Crystal & Symmetry & Case & Method & Remark & Result \\
\hline
α-quartz SiO$_{2}$ & No. 154 & pair made of a boron substitutional on silicon and a hydrogen interstitial (B$_\text{Si}$–H$_\text{i}$), defect charge +1, electron spin 1/2, point symmetry ~C1 & HSE06 & HSE06, which gave the structure, may spread the hole too far & summed spin population Σρ(B) -0.02 electrons; summed spin population Σρ(H) 0.00 electrons; summed spin population Σρ(O) 1.03 electrons; summed spin population Σρ(Si) -0.01 electrons \\
Si-I & - & pair made of a substitutional gold atom and a silicon interstitial (Au$_\text{Si}$–Si$_\text{i}$), charge state -1 & r²SCAN & such values missed their lab check; one k-point can split like atoms by about 0.3 eV; the frozen core may make Si's shifts 10 to 20% too large & initial-state Si 2p BE shift vs. the perfect crystal (avg. of 3 atoms, 4.6 Å from defect center) -0.41 eV; initial-state Si 2p BE shift vs. the perfect crystal (avg. of 3 atoms, 5.5 Å from defect center) -0.36 eV \\
(2×2)-O_hcp/Ru(0001) at θ_O = 0.25 & - & C atom (bonded to 3 H and Si; one of 3 alike) of intact adsorbed SiMe3Cl, adsorption density 0.99 nm⁻² & RPBE ΔSCF on r2SCAN+rVV10 geometries & its lab check passed, but had no case like this; at best metastable, as a reacted form is lower; the hole is probably overscreened in this small cell & C 1s core-level binding energy relative to E$_{F}$ (calibrated against one experimental peak) 284.49 eV \\
amorphous TiO2 with 4.1 OH per nm² & - & reaction O-H* + Mo(NMe2)4 → O-Mo(NMe2)3* + HNMe2 (Mo(NMe2)4 = tetrakis(dimethylamido)molybdenum), 1.46 nm² cell, gas at 10 Pa & transition-state theory on r2SCAN+rVV10 & this method missed its lab check on sticking probabilities; a lower path may exist; an electron probably moves on adsorption; one patch of a glass that a learned potential made & activation energy for reaction out of the adsorbed state from the Arrhenius equation at 250 °C 0.65 eV; log₁₀ of the Arrhenius prefactor for the surface reaction starting from the adsorbed state, in s⁻¹, at 250 °C 12.2; log k (base 10, k in s⁻¹) for the surface reaction from the adsorbed state at 250 °C 6.0 \\
beta-Si$_{3}$N$_{4}$ & No. 176 & pair made of a phosphorus substitutional on silicon and a hydrogen interstitial (P$_\text{Si}$–H$_\text{i}$), charge +1, spin 1/2, about C1 symmetry, nucleus: P with 4 N at 1.65 to 1.66 Å, part of the defect, 3.11 Å from the atom with the most spin & PBEsol on HSE06 geometries & this charge is never the stable one & Voronoi spin population of the atom 0.003 electrons \\
gaseous SnMeBr3 & - & name: tribromo(methyl)tin & binary-encounter-Bethe (BEB) theory on Hartree-Fock orbitals with an ωB97M-V threshold & not checked against measurements & total electron-impact ionization cross section Q$_{ion}$(100 eV) 16.7 Å²; total electron-impact ionization cross section Q$_{ion}$(200 eV) 12.5 Å²; total electron-impact ionization cross section Q$_{ion}$(500 eV) 7.00 Å²; total electron-impact ionization cross section Q$_{ion}$(1000 eV) 4.16 Å² \\
SiH$_{3}$I(ads) → SiH$_{3}$(ads) + I(ads) on Si-terminated TaSi$_{2}$(10$\bar{1}$2) & - & - & RPBE//rev-vdW-DF2 & it probably has a faster way to split; the saddle is mainly another motion than the bond's breaking & apparent activation energy relative to the gas-phase reactant 0.50 eV \\
gaseous Co(NMe2)2⁺ & - & quintet, cation of: bis(dimethylamido)cobalt & ωB97X-D3(BJ) & a ground state's spin is unsure & Co(center)–N(ligand) distance 1.845 Å; N–Co–N angle 180 degrees \\